First-principles data

With r2SCAN+rVV10, we obtain for GeH4 on the fluorinated rutile SnO2(110) surface carrying 4.7 terminal and 4.7 bridging F atoms per nm² (molecular adsorbate, areal density 0.78 nm⁻²) (remark: at best metastable, as a reacted form is lower in r2SCAN+rVV10) a shortest non-bonded adsorbate Ge to surface F distance of 3.11 angstrom and a maximum adsorption-induced Ge–H bond length change of 0.008 angstrom.